Q: What does r²SCAN+rVV10 give for the band of the bend of OH bonded to Si (mixed with the Si-O stretch of OH bonded to Si; motion of the slab's own bonds; 2 modes per cell) at the reacting site before the step O-H* + SiMe3(OMe) → O-SiMe2(OMe)* + CH4 on OH-terminated α-cristobalite SiO₂(101) with 4.9 single Si-OH groups per nm² (in-plane cell area of 1.6 nm²) (remark: not checked against measurements)?
A: The IR band intensity per simulation cell (electric field along the surface normal) is 1.9 km/mol.